Within optB88-vdW, cubic TiBaO3 (Pm-3m, cubic) (under biaxial strain of +0.75% in the (001) plane) (remark: doubtful) is found to have a hole effective mass (harmonic mean over directions) of 1.144 mₑ.